{"formula": "LiCa2LaSe4", "sg": "P2/m", "xc": "r2SCAN+rVV10 shifted to the HSE06 gap", "refractive index at long wavelengths": 2.36, "electronic permittivity": 5.58, "refractive index at 589 nm": 2.52, "birefringence at long wavelengths": 0.064, "birefringence at 589 nm": 0.073, "onset of direct absorption at 1 per μm [eV]": 3.11}
{"formula": "CuSeO4", "sg": "C2221", "xc": "r2SCAN shifted to the HSE06 gap", "refractive index at long wavelengths": 1.77, "electronic permittivity": 3.14, "refractive index at 589 nm": 1.81, "birefringence at long wavelengths": 0.083, "birefringence at 589 nm": 0.095, "Abbe number": 28}